DFT results

diffusion of the pair of substitutional Ru and a vacancy on Al sites along the Σ5 (310)[001] symmetric tilt grain boundary in CsCl-type RhAl / RPBE (remark: not checked against measurements; a path might leave an antisite behind; not relaxed in its magnetic state; a lower path may exist) / migration barrier in the easiest direction minus the bulk's: -2.28 eV / migration barrier in the easiest direction minus the bulk's, plus the segregation energy: -3.57 eV
diffusion of the pair of substitutional Si and a vacancy on Ta sites along the (11-21) twin boundary in WC-type TaN / r²SCAN (remark: not checked against measurements; not relaxed in its magnetic state) / migration barrier in the easiest direction minus the bulk's: -0.72 eV / migration barrier in the easiest direction minus the bulk's, plus the segregation energy: -3.52 eV